Simulation summary

a Si dangling bond (backed by three N) with added Br near the interface of Si3N4 on the polar faces of GaN, 1.0 Å into the amorphous Si3N4 from interface 2, the N face, (000-1), of GaN against Si3N4 by HISS (remark: one site in one model; a lower structure may be missing; the passivant doesn't stay bonded at the defect; the defect moves or rebonds away from this site; a nearby site is lower; a lower state of another sort isn't counted; its rebonding leaves an atom further out short of a bond; the same calculation in HSE06 missed its lab check) => Fermi level position above the GaN VBM where the stable charge state changes between +2 and +1 1.11 eV
free-standing (101) slab of tetragonal (P42/nmc) Hf0.5Zr0.5O2 with 6 cation layers, indexed on a 3.6 × 3.6 × 5.2 Å cell, Hf and Zr in alternate planes, 1×2 cell, bare, doped with 2 Y for Hf and 1 O vacancy per 90 Å² cell, dopants in the outermost cation layer at the face with the lower vacuum level before doping by one-shot HSE06 on r²SCAN+rVV10 orbitals and geometries (remark: the same calculation in r2SCAN+rVV10 missed its lab check; the doped film is only metastable) => ΔE_seg of Y from the middle of the slab (favorable if < 0) -0.770 eV per Y